Crystal, Space group, Case, Theory, Remark, Result
B1 W1, "C2/c, No. 15", "Cd_W, 1/14 substitution", DFT-PBEsol, -, DOS within ~0.4 eV of EF 0.370 states/eV per atom
S4 Sb6 Te5, "Cm, No. 8", "2D sheet, 2L", rVV10, doubtful, E_vac − E_CBM 4.66 eV
CdHg6Te7, Cm, "I substituting for Te (site 2 of 7), 1 in 21", MACE-MPA-0 (machine-learned potential), -, energy of substitution -0.12 eV
In1 Se4 Y8, "I4/m, No. 87", "(101)-oriented surface, film thickness 11.3 Å", HISS, -, work function Φ 3.03 eV
Au2 Bi1 Rb4 Sb1, "Amm2, No. 38", "Mn_Au, 1/8 substitution", DFT-HSE06, doubtful: it includes the strain energy of another functional's geometry, energy of substitution 1.20 eV
Ag8 Y1, "I4/mmm, No. 139", "(110)-oriented surface, film thickness 6.2 Å", rev-vdW-DF2, -, DOS within ~0.2 eV of EF 0.390 states/eV per atom
V4Pd5, I4/mmm, -, DFT-PBEsol, -, DOS within ~0.2 eV of EF 1.151 states/eV per atom; isotropic shear modulus μ (Hill approximation) 50.39 GPa; Hill-averaged Young's modulus 140.2 GPa; elastic tensor component C11 268.1 GPa; elastic tensor component C12 180.9 GPa; elastic tensor component C13 198.5 GPa
Bi1 Zr1, "P4/nmm, No. 129", -, DFT-r2SCAN, -, formation energy per atom -0.43 eV atom⁻¹
Si1 Y1, "P2₁/m, No. 11", -, PET-MAD-S 1.6 (machine-learned potential), -, bulk modulus 74 GPa
Mn1 Pt6 Rh1, "I4/mmm, No. 139", "Ag_Rh, 1/4 substitution", DFT-PBEsol, -, DOS within ~0.4 eV of EF 1.108 states/eV per atom; largest local magnetic moment (spin contribution) 3.887 μ_B
Si6 V2 W1, "C222, No. 21", -, DFT-r2SCAN, -, DOS within ~0.2 eV of EF 0.427 states/eV per atom
C2 K1 O2 Rb1, "Cmcm, No. 63", -, DFT-HSE06, -, mean interatomic distance between rubidium and its 9 nearest neighbouring atoms 2.985 Å